{"compound": "SiSe", "space_group": "Cmc21", "system": "isolated sheet, 1 monolayer", "method": "HSE06+D3", "remark": "doubtful", "CBM depth below vacuum [eV]": 4.14}
{"compound": "K2NiF4-type Ca2SiO4 (100)", "system": "film 7.1 angstroms in thickness", "method": "HSEsol", "CBM depth below vacuum [eV]": 1.12}
{"compound": "V2S3 (11-20)", "space_group": "R-3c", "system": "film 8.4 angstroms in thickness", "method": "HSE06", "remark": "doubtful", "CBM depth below vacuum [eV]": 5.08}
{"compound": "Fr2Zn2Te3", "space_group": "C2/m", "system": "(010) surface, 6.7 Å film", "method": "HSE12s", "remark": "doubtful: the cell's symmetry or starting geometry may have kept it from a lower structure", "CBM depth below vacuum [eV]": 2.36}
{"compound": "hexagonal LaH3O3", "space_group": "P63/m", "system": "(0001) surface, 3.8 Å film", "method": "MS1", "CBM depth below vacuum [eV]": 1.13}
{"compound": "NaAuI3 (010)", "space_group": "C2/m", "system": "film 8.1 angstroms in thickness", "method": "r2SCAN", "CBM depth below vacuum [eV]": 5.39}
{"compound": "Nb2Mo3S7Se3", "system": "isolated sheet", "method": "MS-PBEl", "remark": "doubtful", "CBM depth below vacuum [eV]": 5.70}
{"compound": "Ba2SiO2S2 (010)", "space_group": "P21/m", "system": "film 15.1 angstroms in thickness", "method": "MS-PBEl", "CBM depth below vacuum [eV]": 1.57}
{"compound": "InP", "system": "(100)-oriented slab, roughly 14 Å in thickness, outermost P sites occupied by Sb", "method": "r2SCAN", "CBM depth below vacuum [eV]": 3.83}
{"compound": "scheelite-type LuVO4 (101)", "system": "film 4.5 angstroms in thickness", "method": "r2SCAN", "CBM depth below vacuum [eV]": 3.54}
{"compound": "LaScO3 (11-20)", "space_group": "P-6m2", "system": "film 14.8 angstroms in thickness", "method": "PBEsol", "CBM depth below vacuum [eV]": 4.13}
{"compound": "TlCdInBr6", "system": "(11-20) film, about 10 Å thick, with I for the outermost Br", "method": "PBEsol", "CBM depth below vacuum [eV]": 4.07}